DFT results

Nb4C2PF2 [R3m] by r2SCAN+rVV10 => magnetization M 0.00 Bohr magnetons per atom